DFT results

r2SCAN run on NbPt6Rh2 (space group C2/m) finished: enthalpy of formation = -0.3 eV/atom
r2SCAN run on Au11CaGe (space group C2/m) finished: enthalpy of formation = -0.2 eV/atom
r2SCAN run on Au2Ba2In (space group Cmmm) finished: enthalpy of formation = -0.7 eV/atom
r2SCAN run on CrS4Zr2 (space group C2/m) finished: enthalpy of formation = -1.6 eV/atom
r²SCAN+rVV10 run on MgSe2Sr (space group R-3m) finished: enthalpy of formation = -1.9 eV/atom
r2SCAN run on CGeY3 (space group Pnma) finished: enthalpy of formation = -0.7 eV/atom
r2SCAN run on Mg2Pd8Sb (space group Immm) finished: enthalpy of formation = -0.4 eV/atom
r2SCAN run on Ag2LaZn3 (space group P6/mmm) finished: enthalpy of formation = -0.3 eV/atom
r²SCAN+rVV10 run on Cl3OPt (space group P2/c) finished: enthalpy of formation = -0.5 eV/atom
r²SCAN+rVV10 run on Bi3Br3CaO4 (space group I4mm) finished: enthalpy of formation = -1.7 eV/atom
r2SCAN run on MgCoH3 (space group Pm-3m) finished: enthalpy of formation = -0.2 eV/atom
r²SCAN+rVV10 run on Ta2PtS5 (space group Cmcm) finished: enthalpy of formation = -0.9 eV/atom
r2SCAN run on Cu2NdO4Y (space group P-3m1) finished: enthalpy of formation = -2.5 eV/atom
r2SCAN run on RuTa3 (space group Cmcm) finished: enthalpy of formation = -0.3 eV/atom
r²SCAN+rVV10 run on CuInNpSe3 (space group Cmcm) finished: enthalpy of formation = -1.0 eV/atom
r2SCAN run on Sc2NpPuO8 (space group Cmmm) finished: enthalpy of formation = -3.5 eV/atom
r²SCAN+rVV10 run on C11H13NO (space group P2_1) finished: enthalpy of formation = -0.1 eV/atom
r2SCAN run on RbCrTeO6 (space group P312) finished: enthalpy of formation = -1.6 eV/atom
r2SCAN run on Ca2Ag5 (space group Ibam) finished: enthalpy of formation = -0.2 eV/atom
r2SCAN run on TaCoRhIr (space group Pmmm) finished: enthalpy of formation = -0.5 eV/atom
r²SCAN+rVV10 run on Li3VS4 (space group P-43m) finished: enthalpy of formation = -1.2 eV/atom
r²SCAN+rVV10 run on Ba2SrB2S6 (space group C2/m) finished: enthalpy of formation = -1.6 eV/atom
r²SCAN+U+rVV10 run on Cl9NaRb3Ti2 (space group Cm) finished: enthalpy of formation = -2.1 eV/atom
r2SCAN run on Rh2SbSn (space group Pmn2_1) finished: enthalpy of formation = -0.6 eV/atom